Simulation summary

cubic copper [#225] (triaxial tension, σ1 = σ2 = σ3) was studied in r2SCAN, where its distance between the Cu-Cu neighbours that the load stretches most (at 0% mean linear strain) equals 2.527 Å, its distance between the Cu-Cu neighbours that the load stretches most (at 0.8% mean linear strain) equals 2.547 Å, its distance between the Cu-Cu neighbours that the load stretches most (at 2% mean linear strain) equals 2.577 Å, its distance between the Cu-Cu neighbours that the load stretches most (at 4% mean linear strain) equals 2.628 Å, its distance between the Cu-Cu neighbours that the load stretches most (at 6% mean linear strain) equals 2.678 Å and its distance between the Cu-Cu neighbours that the load stretches most (at 8% mean linear strain) equals 2.729 Å.